Computed values

crystal & space group & system & theory & remark & result \\
\hline
hcp Ba & P6$_3$/mmc, No. 194 & neutral He$_{\mathrm{i}}$, supercell of 36 atoms & r2SCAN+D3(BJ) & - & density of electronic states g(E) within roughly 0.4 eV on either side of the Fermi level 1.708 states/eV per atom \\
SrRhCoAs$_2$ & I-4m2, No. 119 & (100) slab, 7.8-Å-thick slab & DFT-HSE06 & - & computed electronic band gap 0.00 eV \\
BeZnGe$_2$As$_4$ & I-4, No. 82 & (100) slab, 8.3-Å-thick slab & DFT-HSE06 & - & computed minimum direct band gap 1.187 eV \\
TaNbCr$_3$Co & P2/m, No. 10 & - & BEEF-vdW & - & density of electronic states g(E) within roughly 0.4 eV on either side of the Fermi level 1.231 states/eV per atom; spin polarization near the Fermi level -1.74 %; maximum local spin moment 0.792 Bohr magnetons \\
α-AgAlO$_2$ & - & S$_{\mathrm{O}}$, 1 out of 26 & DFT-PBEsol & doubtful: the cell isn't fully relaxed & substitution energy 3.78 eV \\
SrAgZnSi2 & I-4m2 & - & MACE-MPA-0 (machine-learned potential) & - & elastic stiffness coefficient c$_{44}$ 44.20 GPa; Poisson's ratio (Hill) 0.252; polycrystalline longitudinal sound velocity 4.612 km s⁻¹; aggregate shear-wave velocity V$_S$ 2.657 km s⁻¹; θ$_D$ from the mean sound velocity 323.3 K \\
BaAgO2 & Cmmm & - & DFT-PBEsol & doubtful: it relaxed to a cell whose proportions differ from the given one's by over 8% & computed electronic band gap 0.00 eV \\
MgTi$_2$C & R-3m, No. 166 & - & DFT-r2SCAN & - & average volume per atom 15.4 A^3/atom \\
TiNbWAl$_5$ & P4/mmm, No. 123 & Zn$_{\mathrm{Al}}$ (next to 6 Al, 2 Nb, 2 Ti and 2 W), 1 out of 20 & rev-vdW-DF2 & - & density of electronic states g(E) within roughly 0.4 eV on either side of the Fermi level 0.541 states/eV per atom \\
Ru$_2$Ag$_3$Cu$_3$ & C2/m, No. 12 & - & DFT-PBEsol & - & density of electronic states g(E) within roughly 0.4 eV on either side of the Fermi level 0.745 states/eV per atom \\
Sr4CdInSi2 & Pmm2 & - & DFT (LDA) & - & density of electronic states g(E) within roughly 0.4 eV on either side of the Fermi level 0.601 states/eV per atom \\
CaLaPd$_4$Ga$_2$ & P-6m2, No. 187 & (11-20) slab, 8.7-Å-thick slab & DFT-r2SCAN & - & density of electronic states g(E) within roughly 0.2 eV on either side of the Fermi level 0.533 states/eV per atom \\
FePd$_9$Ag$_2$ & P4/mmm, No. 123 & neutral H$_{\mathrm{i}}$, supercell of 24 atoms & DFT-PBEsol & - & largest displacement of a host atom 0.028 Å \\
In$_4$Ga$_4$As$_3$Sb$_5$ & P1, No. 1 & S$_{\mathrm{As}}$ (site 2 of 2), 1 out of 6 & r2SCAN+D3(BJ)+SOC & doubtful & substitution energy -0.16 eV \\
TiSnS$_3$Se & Cm, No. 8 & ultrathin sheet, number of layers: 2 & GAM & - & density of electronic states g(E) within roughly 0.2 eV on either side of the Fermi level 0.176 states/eV per atom \\
PtCu$_3$ & I4/mmm, No. 139 & - & DFT-HSE06 & - & density of electronic states g(E) within roughly 0.2 eV on either side of the Fermi level 0.212 states/eV per atom \\